First-principles data

Q: What does HSE06 give for the Ta_Hf–Sc_Hf pair in monoclinic hafnia (No. 14) (charge -1, spin 1/2, about C1 symmetry, nucleus: Hf with 7 O at 2.04 to 2.24 Å, 3.42 Å from the atom with the most spin) (remark: hardly checked against measurements for such a metal; the isotropic part lacks core polarization)?
A: The isotropic hyperfine coupling constant of ¹⁷⁷Hf is 20.2 MHz and the ¹⁷⁷Hf anisotropic hyperfine parameter b (A∥ = a + 2b) is -0.37 MHz.